Simulation summary

r²SCAN+rVV10 gives a loss peak (mostly the Si-H stretch of SiH bonded to three Si) in the infrared difference spectrum (after less before, reacting groups only, field normal to the surface, 20 cm-1 line width) of the step H* + H* → H2(g) (at the two atoms of one dimer (Si-H and Si-H)) on 2×1 Si(001) surface (clean except at the reaction site) (2.4 nm² cell) (remark: not checked against measurements; the product may have lower forms) an infrared (IR) absorption intensity lost per simulation cell, as for one line of the same height of 24 km/mol.